## a 2-atom Bi cluster on a free monolayer of MoS2, with one top S in 16 missing, lowest flat-lying form
r2SCAN+rVV10 results
remark: the flat form isn't level
shortest intracluster Bi–Bi distance: 2.99 angstrom
closest contact with a surface S atom: 2.53 angstrom
net atomic charge summed over the cluster, Bader method: 0.46 e
net spin magnetisation of the cluster by Hirshfeld partitioning: 0.0 μ_B
cluster–substrate binding energy excluding the relaxation of the detached cluster (positive = bound): 1.96 eV